DFT results

Task: estimate the r2SCAN+rVV10 result for H-covered buckled-dimer Si0.5Ge0.5(100)-p(2×2) (1.6 H per nm², starting from the bare surface) (1.23 nm² cell) (remark: from a provisional projection; one random arrangement of the alloy).
Answer: mean ICOHP of the intact back bonds to Ge, Si before the modification (surface Ge bonded to 1 H of the added atoms) -4.73 eV and mean ICOHP of the intact back bonds to Ge, Si after the modification (surface Ge bonded to 1 H of the added atoms) -5.11 eV